{"formula": "PdPtZrMg", "sg": "No. 216", "case": "neutral antisite Pd on the Pt sublattice (PdPt), 32 atoms per supercell", "xc": "HSE06", "near-Fermi-level density of states (DOS, window half-width ≈ 0.4 eV) [states/eV per atom]": 0.493}
{"formula": "Al4CuNi2Pt", "sg": "No. 99", "xc": "HSE06", "near-Fermi-level density of states (DOS, window half-width ≈ 0.4 eV) [states/eV per atom]": 0.263}
{"formula": "AgAuPdSc", "sg": "No. 119", "case": "neutral antisite Ag on the Sc sublattice (AgSc), 32 atoms per supercell", "xc": "r2SCAN+SOC", "near-Fermi-level density of states (DOS, window half-width ≈ 0.4 eV) [states/eV per atom]": 0.398}
{"formula": "LaRuSi2", "sg": "P21/m", "xc": "r2SCAN+SOC", "remark": "doubtful: it includes the strain energy of another functional's geometry", "E_form [eV per atom]": -0.9}